Calculated properties

crystal  system  theory  shortest hafnium–carboxyl oxygen bond length [Å]  maximum bond length d(Hf–O) to the ligand's carboxyl oxygen [Å]  d_min(Hf–OH) [Å]  length of the longest hafnium–hydroxide bond [Å]  shortest hafnium–water bond length [Å]  maximum Hf–O(water) bond length [Å]
[Hf(C2H3O2)(OH)2(H2O)4]+ in aqueous media  distorted dodecahedral, singlet, ligand bound by 2 carboxyl O; ligand, in any protonation state: acetate  B3LYP-D4/C-PCM with no outer waters  2.278  2.331  2.018  2.023  2.309  2.369